First-principles data

At the GGA-PBEsol level, Cu3Au2 (space group R-3m) (remark: without LO-TO splitting) shows a top optical phonon of 301 cm⁻¹.

At the r²SCAN level, Al2In2PAs3 (space group Cm) (using the Ga2Al2PAs3 cell parameters) shows a mean distance to the nearest neighbour of 2.393 Å and a mean distance from the In site to its 4 nearest neighbours of 2.500 Å.

At the HSE06 level, GaIn2ScN4 (space group C2/m) (+1.5% (010) biaxial strain) shows a computed band gap of 1.80 eV.

At the DSH level, VNO2F6 (space group Cmmm) (external pressure of 2 GPa) shows a computed band gap of 7.98 eV.

At the HSE12s level, B2 FeSi (+2% biaxial strain in (110), no Poisson relaxation) shows an energy relative to the unstrained cell of 15.67 meV/atom and a mean in-plane stress, positive in tension of 12.00 GPa.

At the MACE-MPA-0 (machine-learned potential) level, Pt8Re (space group I4/mmm) shows a lowest optical phonon at the zone centre (negative if imaginary) of 86.31 cm⁻¹.

According to PET-OMat-S (machine-learned potential), ZnIr2Zr (space group P4/mmm) (+0.75% (110) biaxial strain) (remark: without LO-TO splitting) has a top optical phonon of 207 cm⁻¹.

At the GGA-PBEsol level, Y3LaCa3O9 (space group R3) (remark: doubtful) shows a hole mass (harmonic mean over directions) of 2.173 m_e.

At the PBEsol+DMFT level, VCrRu2 (space group P4/mmm) shows a largest lasting moment of a d shell in the paramagnet of 2.108 μB and a largest instantaneous moment of a d shell of 2.800 μB.

Experimentally, TiO2 (rutile, P42/mnm) has a static permittivity of 100 (ceramic). At the GGA-PBEsol level, TiO2 (space group Fd-3m) shows a static permittivity of 7.2.

According to HSE06, Al2PAs (space group R-3m) (+2.4% (0001) biaxial strain) has a density of states within about 0.2 eV of the Fermi level of 0.261 states/eV per atom, an energy relative to the unstrained cell of 11.16 meV/atom and a mean in-plane stress, positive in tension of 4.004 GPa.

According to PET-OMat-S (machine-learned potential), PbSiS2Se2 (space group C2) has a bulk modulus of 11 GPa.

At the HSE06 level, Ni6TiP4 (space group P-6m2) shows a density of states within about 0.4 eV of the Fermi level of 0.413 states/eV per atom.

At the GGA-PBEsol level, GaIn2La3 (space group P-3m1) (uniaxial strain ∥ [11-20]: +1.5%, transverse dimensions constant) shows a lowest optical phonon at the zone centre (negative if imaginary) of 59.11 cm⁻¹.

According to GGA-PBEsol, Ti3Cu (space group P4/mmm) (remark: without LO-TO splitting) has a top optical phonon of 274 cm⁻¹.

According to MACE-MPA-0 (machine-learned potential), Zr4SiC2Sb (space group P-6m2) has a lowest optical phonon at the zone centre (negative if imaginary) of 77.12 cm⁻¹.

According to WC, LaAu2Zn2 (space group Fmmm) has a computed band gap of 0.00 eV.

According to GGA-PBEsol, AlAgSe2O8 (space group C2/m) has a volume of 13.2 Å³ per atom.

According to LDA, SrPdH4 (space group Immm) (+1.5% shear strain between [001] and [100]) has an energy relative to the unstrained cell of 0.118 meV/atom and a shear stress of 0.215 GPa.

At the PET-OMat-S (machine-learned potential) level, Pt2PdAs2 (space group R-3m) shows a shear modulus (Hill average) of 32.09 GPa, a Young's modulus (Hill average) of 89.23 GPa, an elastic constant C11 of 170.2 GPa, an elastic constant C12 of 104.5 GPa, an elastic constant C13 of 117.2 GPa and an elastic constant C33 of 219.1 GPa.

According to SG4, PtNiTa10 (space group C2/m) has a volume of 16.9 Å³ per atom.

According to PBE0, GaAl4As2Bi3 (space group I-4m2) has a computed smallest direct gap of 1.181 eV.

At the GGA-PBEsol level, Al3P2As (space group I-4m2) (remark: doubtful) shows a mean electron mass of 0.32 electron masses.

At the GGA-PBEsol level, GaRu2Cr (space group Fm-3m) shows a lowest optical phonon at the zone centre (negative if imaginary) of 197.8 cm⁻¹.

According to PET-OMat-S (machine-learned potential), SnLiCo2 (space group Fm-3m) (remark: without LO-TO splitting) has a top optical phonon of 411 cm⁻¹.

At the r2SCAN+rVV10+SOC level, LuBa2PO6 (space group Fm-3m) (+1.6% biaxial strain in (001), no Poisson relaxation) shows an energy relative to the unstrained cell of 7.878 meV/atom and a mean in-plane stress, positive in tension of 6.051 GPa.

At the GGA-PBEsol level, Hf3N4 (space group C2/m) shows an elastic Debye temperature of 489.2 K.

At the SG4 level, NbCsRb2S4 (space group I-42m) shows a volume of 40.8 Å³ per atom.

At the GGA-PBEsol level, HfLu2O5 (space group Cmcm) shows a transverse speed of sound in a polycrystal of 2.568 km/s and an elastic Debye temperature of 350.8 K.

According to r2SCAN+D4, BaCsN3O6 (space group R3) has a volume of 18.6 Å³ per atom.

At the r²SCAN level, GaNiZnBa (space group R3m) shows a resistivity times mean free path, ρλ (in the basal plane) of 12.49 10⁻¹⁶ Ω m² and a resistivity times mean free path, ρλ (along c) of 44.18 10⁻¹⁶ Ω m².

According to SevenNet-l3i5 (machine-learned potential), LaLiTe2 (space group R-3m) has a bulk modulus of 29 GPa.